DFT results

At the rev-vdW-DF2 level, titanium diselenide (TiSe2) [R-3c, #167] shows a heat of formation of -1.1 eV/atom.